Computed values

According to MACE-MPA-0 (machine-learned potential), Pt2Mo-type VNi₂ (under biaxial strain of +1.6% in the (010) plane) (remark: without LO-TO splitting) has a highest-frequency Γ mode without LO–TO splitting of 217 cm^-1.